First-principles data

crystal & symmetry & system & functional & remark & result & measured \\
\hline
CsK8Br & R3m & - & optB86b-vdW & - & net magnetization 0.00 μ_B/atom & - \\
Mg$_{2}$SbN & P6$_{3}$/mmc, no. 194 & - & r²SCAN & - & shear modulus of elasticity 39 GPa; modulus of elasticity in tension 101 GPa & - \\
grossular (Ca$_{3}$Al$_{2}$Si$_{3}$O$_{12}$) & - & - & r²SCAN & - & splitting between the lowest and next conduction bands at the conduction band minimum 0.40 eV; smallest separation ΔE$_{min}$ to the next band for near-edge hole states 0.00 eV; hole effective mass in the lightest direction 6.92 mₑ; effective hole mass m$_{h}$* along the direction of largest mass 6.92 mₑ; depth of the highest opposite-spin valence state below the valence band maximum 0.00 eV; energy separation between the highest and second-highest valence bands at the VBM k-point 0.00 eV & - \\
Cs$_{3}$NbTe$_{4}$ & Pnma, no. 62 & - & r2SCAN+rVV10 & - & ρ 4.54 g/cc; signed distance to the hull of all other phases (positive above) -69 meV per atom; cohesive energy 3.45 eV per atom & - \\
HfNbO3N & P2_1 & - & HSE06 & - & formation energy per atom -2.68 eV per atom & - \\
hexagonal La$_{2}$O$_{3}$ & - & - & HSE06 & - & computed minimum vertical gap between the valence and conduction bands 5.42 eV & La2O3 (C-form, Ia-3): optical gap 5.6 eV (film, onset of strong absorption, UV absorption edge) \\
CaScO$_{2}$ & Fd$\bar{3}$m, no. 227 & - & r²SCAN & - & lowest plasma energy ħω_p over all polarisations 4.56 eV; second-largest principal plasma energy ħω_p as a fraction of the largest 1; flat-surface solar absorptance 26 %; visible light transmittance of a film 10 nm thick 89 %; plasmonic figure of merit −ε′/ε″ at 633 nm 4.17; R(633 nm) 83 % & - \\
RhSnSbO$_{6}$(11$\bar{1}$) slab & Pc, no. 7 & - & r²SCAN & may be polar & surface energy σ 1.52 J/m² & - \\
Ti$_{4}$Pd$_{5}$Sb$_{5}$ & I$\bar{4}$, no. 82 & - & r²SCAN & - & net magnetization 0.00 μ_B/atom & - \\
AlNb$_{3}$O$_{6}$ & P6$_{3}$22, no. 182 & - & r2SCANh, of the electrons alone, at long wavelengths & - & birefringence 1.370; refraction index 2.934 & - \\
SmNi2B2C & I4/mmm & - & r²SCAN & 4f moments left out & net magnetization 0.00 μ_B/atom & - \\
Ni$_{3}$Zn$_{3}$Ge$_{4}$(211) slab & Im$\bar{3}$m, no. 229 & ISPIN = 1 & r²SCAN & - & surface energy σ 1.12 J/m² & - \\
MoON & I4$_{1}$md, no. 109 & - & r²SCAN & - & cell volume per atom 12.6 Å³ per atom & - \\
Zr$_{2}$Rh & I4/mmm, no. 139 & - & PBEsol & - & computed energy band gap 0.00 eV & Zr2Rh (CuAl2 type): band gap 0 eV (a metal, no gap) \\
Al2Si2O7 & C2/c & - & r²SCAN & - & shear modulus of elasticity 88 GPa; modulus of elasticity in tension 220 GPa & - \\
InSn2Se4 & R-3m & - & optB86b-vdW & - & formation energy per atom -0.45 eV per atom & - \\